DFT results

Within r2SCAN molecular dynamics, the recoil ejection of WF from the surface of surface obtained by adding 3.5 F atoms per nm² to bare W(110) (11.69 eV outward recoil normal to the surface applied to all of WF including shared ligands, one trajectory, 10 W-W and 1 F-W bonds to the surface, W 1.57 Å below the highest atom, A = 0.85 nm², T = 0 K) is found to have a magnetic moment within the WF's atomic spheres (at 177.03 fs) of 3.74 μB and a magnetic moment within the WF's atomic spheres (at 239.14 fs) of 3.92 μB.